First-principles data

C49 ZrSi2, +2.25% [100] uniaxial strain
functional: DFT-LDA
reflectance at 589 nm: 54.95 %
refractive index at 589 nm: 4.360
extinction coefficient at 589 nm: 3.159
refractive index at 193 nm: 1.475
extinction coefficient at 193 nm: 2.987
experiment: unstrained ZrSi2 (Cmcm): refractive index = 3.544

SrPdPb3 (space group No. 107)
functional: HSE06 hybrid DFT
lowest optical phonon at the zone centre (negative if imaginary): 36.02 cm⁻¹

CaFeCoSiGe (space group P4mm)
functional: MACE-MPA-0 (machine-learned potential)
lowest optical phonon at the zone centre (negative if imaginary): 51.48 cm⁻¹

MgCrFe2B4 (space group No. 47)
functional: DFT (PBEsol)
volume: 8.9 Å³ per atom

Hf3Ni3Ge2Si (space group P-62m), +1.2% biaxial strain in the (10-10) plane
functional: r2SCAN meta-GGA
lattice constant c: 3.821 Å
density: 10.86 g/cm³
mean distance to the nearest neighbour: 2.522 Å
shortest distance from Ni to its first shell of neighbours: 2.435 Å
longest distance from Ni to its first shell of neighbours: 3.031 Å
strain normal to the (10-10) plane: -1.205 %

CdV2O4 (space group Cmcm)
functional: PBEsol+DMFT
remark: not the ground state
largest lasting moment of a d shell in the paramagnet: 0.985 μB
largest instantaneous moment of a d shell: 1.826 μB
mass enhancement of the quasiparticles: 2.622

Sr2MoO5 (space group No. 107), lattice fixed to that of Ba2MoO5
functional: GW (G0W0 from HSE06)
calculated smallest direct gap: 5.441 eV

LaYO3 (space group No. 148), (11-20)-plane biaxial strain: +1.5%
functional: DD-PBE0
calculated band gap: 6.23 eV